| Compound | Symmetry | Case | Method | Remark | Result |
|---|---|---|---|---|---|
| K2NbVS4 | P-6m2, No. 187 | - | PBEsol | - | volume per atom 18.8 Å³ per atom |
| WGeO4 | Pnna | - | PBEsol | - | computed minimum vertical band gap 1.282 eV |
| MoPt2Se5Te | Cm | +0.75% uniaxial strain along [010] | PBE0 | - | computed minimum vertical band gap 1.015 eV |
| Sc2SnN | P63/mmc, No. 194 | - | r2SCAN | - | length of lattice vector a 3.297 angstrom; c-axis lattice parameter 14.39 angstrom; density ρ 5.458 g/cm3; mean distance to the closest neighbouring atom 2.449 angstrom |
| β-Li3N | P63/mmc | +4.5% shear strain between [11-20] and [1-100] | HSE06 | - | mean distance to the closest neighbouring atom 2.021 angstrom; shortest N–X distance (X in the first shell) 1.994 angstrom; distance from N to its farthest first-shell neighbor 2.385 angstrom |
| As | R-3m, No. 166 | - | HSE03 | - | DOS near EF (about ±0.2 eV) 0.115 states/eV per atom |
| BaMgZn2 | R3m | -1% uniaxial strain along [0001] | r2SCAN | - | strain averaged over the two transverse directions 0.145 % |
| CaMg2Ag4 | I4/mmm, No. 139 | in the unit cell of BaMg2Ag4 | WC | doubtful | DOS near EF (about ±0.2 eV) 0.352 states/eV per atom |
| Mg4TiSnO8 | P-1, No. 2 | under biaxial strain of -1.5% in the (001) plane | MS2 | - | computed VBM–CBM gap 3.05 eV |
| Cs2LuScSe4 | R-3m | - | r2SCAN | - | Debye temperature from elastic constants 227.6 K |
| MnHg3Se4 | P-43m, No. 215 | AFM, alternating (111) planes | PBEsol | - | magnetization M 0.00 μ_B/atom |
| LaP2 | Fm-3m, No. 225 | - | r2SCAN | - | computed VBM–CBM gap 0.00 eV |